DFT results

a-HfO2, reaction Hf-O + HBr → Hf-Br + H-O of one molecule with one Hf-O bond, at one 2.26 Å bond picked as typical, with the attacked Hf bonded to 7 O, and the leaving O to 4 Hf at angles of 103°, 114° and 137° to the bond, in the product | r²SCAN+rVV10 (remark: a learned potential made the glass; other bonds change too; the molecule falls apart with no barrier) | distance between the attacked Hf and the leaving O 3.81 angstrom | internuclear distance r between the attacked hafnium and the bromine of the attacking molecule 2.81 angstrom | internuclear distance r from the transferred H to the Br of the attacking molecule 2.39 angstrom | distance between the leaving O and the transferred H 0.97 angstrom
a-Hf2Si2O5N2, reaction Hf-O + H2O → Hf-OH + H-O of one molecule with one Hf-O bond, unreacted molecule adjacent to a 2.21 Å bond picked for a low-energy TS, target Hf 6-fold coordinated by O, leaving O 3-fold by Hf at 99° and 137° to the bond | r²SCAN+rVV10 (remark: a learned potential made the glass; other bonds change too) | distance between the attacked Hf and the leaving O 2.18 angstrom | internuclear distance r between the attacked hafnium and the oxygen of the attacking molecule 2.46 angstrom | internuclear distance r from the transferred H to the O of the attacking molecule 1.03 angstrom | distance between the leaving O and the transferred H 2.64 angstrom
a-HfSiO4, reaction Hf-O + H2O → Hf-OH + H-O of one molecule with one Hf-O bond, at one 2.01 Å bond picked for a low transition state, with the attacked Hf bonded to 6 O, and the leaving O to 1 Si and 1 Hf at an angle of 103° to the bond, with the molecule beside it, before it reacts | r²SCAN+rVV10 (remark: a learned potential made the glass; other bonds change too) | distance between the attacked Hf and the leaving O 2.12 angstrom | internuclear distance r between the attacked hafnium and the oxygen of the attacking molecule 2.53 angstrom | internuclear distance r from the transferred H to the O of the attacking molecule 1.01 angstrom | distance between the leaving O and the transferred H 1.65 angstrom